## Ba2SrNa [F-43m, No. 216], in the unit cell of Ba2SrCa
DFT (r2SCAN) results
mean NN distance: 4.179 angstrom
avg. NN distance at the Na site (8 neighbors): 4.179 angstrom

## WRu3Si4 [R3, No. 146], shear strain of +1.5% between the [11-20] and [1-100] directions
DFT (r2SCAN) results
mean NN distance: 2.391 angstrom
minimum first-shell coordination distance d_min of W: 2.455 angstrom
longest W bond length in the first coordination shell: 2.901 angstrom

## ScAgSe2 [P3m1, No. 156], in the unit cell of ScAgS2
DFT (r2SCAN) results
mean NN distance: 2.507 angstrom
mean radius of the first coordination shell around the selenium site: 2.598 angstrom

## AcLuS3 [Cmcm, No. 63], in the unit cell of AcLuSe3
hybrid DFT (HSE06) results
mean NN distance: 2.824 angstrom
avg. NN distance at the S site (2 neighbors): 2.793 angstrom

## hexagonal PdTe, uniaxially strained by -2.25% along [0001], zero transverse strain
DFT (r2SCAN) results
mean NN distance: 2.793 angstrom
minimum first-shell coordination distance d_min of Pd: 2.793 angstrom
longest Pd bond length in the first coordination shell: 2.803 angstrom

## NbTi2C2N [P3m1, No. 156], in the unit cell of HfTi2C2N
DFT (r2SCAN) results
mean NN distance: 2.178 angstrom
avg. NN distance at the Nb site (6 neighbors): 2.224 angstrom

## Cd2Sn2S3Se [Cm, No. 8], in the unit cell of Sn2Pb2S3Se
DFT-PBEsol results
mean NN distance: 2.666 angstrom
avg. NN distance at the Cd site (6 neighbors): 2.941 angstrom

## MoN [P6_3/mmc, No. 194], uniaxially strained by +1.5% along [0001], zero transverse strain
DFT (r2SCAN) results
mean NN distance: 2.168 angstrom
minimum first-shell coordination distance d_min of Mo: 2.147 angstrom
longest Mo bond length in the first coordination shell: 2.231 angstrom